GGA-PBE gives tetragonal ScBN2 (P4/mmm, No. 123) a lowest optical phonon frequency at Γ (imaginary shown as negative) of -741.1 1/cm.
GW (G₀W₀@PBE) gives FeSi-type OsSi (P213) a computed direct gap E_g,dir of 0.897 eV. When OsSi (P213) is measured, the band gap is 0.34 eV (cubic FeSi type, 300 K).
DFT-LDA gives chalcopyrite copper indium diselenide (at 1 GPa) a computed E_gap of 0.00 eV. Experimentally, CuInSe2 (chalcopyrite, I-42d) at ambient pressure has a band gap of 1.0 eV (298 K).
vdW-DF-cx gives orthorhombic TaMo5 (Cmmm, No. 65) (+2% biaxial strain in the (001) plane) a computed E_gap of 0.00 eV.
GGA-PBEsol predicts that trigonal Hg2AsCl (P3m1, No. 156) (remark: doubtful) has a mean Fermi speed of 3.544 10⁵ m/s.
GGA-PBE predicts that rhombohedral SrZnSn2O6 (R3, No. 146) has a mean atomic volume of 13.8 Å3/atom.
GGA-PBEsol predicts that a sheet of W2S3Se has an average nearest-neighbor distance of 2.418 Å, a z_max − z_min of the atomic positions of 3.290 Å, a lattice parameter a of 3.177 Å, a b of 5.497 Å and an average distance from the W site to its 10 nearest neighbors of 2.724 Å.
rigid-ion Morse (force field) predicts that Ba3ZrTi2O9 (Cmm2) (+1.6% biaxial strain in the (100) plane, other dimensions held) (remark: doubtful) has a ΔE vs. the undeformed cell of 8.296 meV per atom and an average in-plane normal stress (+ tensile, − compressive) of 5.945 GPa.